SC16 GaAs in Pa-3, No. 205 was studied in r2SCAN+D3(BJ), where its calculated HOMO-LUMO gap equals 0.000 eV.
Within DFT (PBEsol), Ca substituting for Cu in SnHgCu2Te4 in I-42m, No. 121 (on 1 of 8 sublattice sites) is found to have a calculated HOMO-LUMO gap of 0.000 eV.
Ti substituting for Sn (site 2 of 4) in Sn4HfS2Se8 in P3m1, No. 156 (on 1 of 12 sublattice sites) was studied in rVV10, where its calculated HOMO-LUMO gap equals 0.000 eV.
Sn3SeTe2 in P-3m1, No. 164 was studied in hybrid DFT (HSE06), where its calculated HOMO-LUMO gap equals 0.000 eV.
The neutral S self-interstitial in PdZr2S4 in I4_1/amd, No. 141 (28-atom host supercell) was studied in hybrid DFT (HSE06), where its calculated HOMO-LUMO gap equals 0.000 eV.
Within hybrid DFT (HSE06), kaliochalcite (KH3Cu2S2O10) is found to have a calculated HOMO-LUMO gap of 3.861 eV and a maximum local spin moment of 0.777 μB.
Within DFT (r2SCAN), a neutral Sn vacancy in K2CdSn in Cmcm (32-atom cell) (remark: doubtful: the moment doesn't fit the electron count, so bands are partly filled on this k-mesh) is found to have a calculated HOMO-LUMO gap of 0.000 eV.
A neutral Pd-on-Sc antisite in ScPdP in Pnma (24-atom cell) was studied in hybrid DFT (HSE06), where its calculated HOMO-LUMO gap equals 0.000 eV.
The neutral La self-interstitial in PbLaCsF6 in P3, No. 143 (27-atom host supercell) was studied in DFT (r2SCAN) (remark: doubtful), where its calculated HOMO-LUMO gap equals 0.000 eV.
enargite-type Cu3PSe4 was studied in PBEsol+D3, where its calculated HOMO-LUMO gap equals 0.050 eV.
P substituting for Se in Hg4SeTe3 in P-4m2, No. 115 (on 1 of 4 sublattice sites) was studied in DFT (r2SCAN), where its calculated HOMO-LUMO gap equals 0.000 eV.
The neutral Ge self-interstitial in CoGeTe in Pbca, No. 61 (24-atom host supercell) was studied in r2SCAN+rVV10, where its calculated HOMO-LUMO gap equals 0.000 eV.
Within r2SCAN+rVV10, the neutral Sb self-interstitial in Al3In5As6Sb2 in P1, No. 1 (32-atom host supercell) is found to have a calculated HOMO-LUMO gap of 0.000 eV.
Within DFT (PBEsol), Fe substituting for Mn (site 1 of 2) in Mn5MgO8 in I-4m2, No. 119 (on 1 of 10 sublattice sites) (remark: not the ground state) is found to have a calculated HOMO-LUMO gap of 0.000 eV.
Vanadium substituting for Mo (site 1 of 2) in Mo2Zn3O9 in P2_1/m, No. 11 (on 1 of 4 sublattice sites) was studied in SCAN0, where its calculated HOMO-LUMO gap equals 0.000 eV.
Within DFT (r2SCAN), P substituting for S in HgAg2GeS4 in I-42m, No. 121 (on 1 of 16 sublattice sites) is found to have a calculated HOMO-LUMO gap of 0.000 eV.